Computed values

Tl3CdBr2Cl3 in C2/m
functional: r2SCAN+rVV10
volume: 29 Å³/atom

NaB6 in Cmmm
functional: DFT-r2SCAN
volume: 8 Å³/atom

Hf3AgTe in P4/nmm
functional: r2SCAN+rVV10
volume: 22 Å³/atom

NaAgAl2F8 in Amm2
functional: DFT-HSE06
volume: 13 Å³/atom